Computed values

Cs2CuMnI6 [I4/mmm] | r2SCAN+U+rVV10 | magnetic moment: 0.40 μB per atom
YMgPt2Si2 [P-3m1] | DFT-r2SCAN | G-modulus: 58.2 GPa | Young's modulus of elasticity: 153 GPa | Poisson ratio: 0.31 | D_calc: 8.86 g/cc | bulk modulus (K): 126 GPa | universal anisotropy index A^U: 0.50
FeSb(P2O7)2 [Pna21] | DFT-HSE06 | calculated band gap E_g: 4.23 eV
Zr2Mn3Al [P63/mmc] | DFT-r2SCAN (remark: metallic, and in good metals electrons carry most of the heat) | bulk/shear modulus ratio: 1.14 | longitudinal elastic wave velocity (v_l): 5.64 km s⁻¹ | transverse wave speed c_T: 3.58 km s⁻¹ | v_m: 3.94 km s⁻¹ | Debye temperature θ_D: 457 K | κ_L,min: 1.1 W/m·K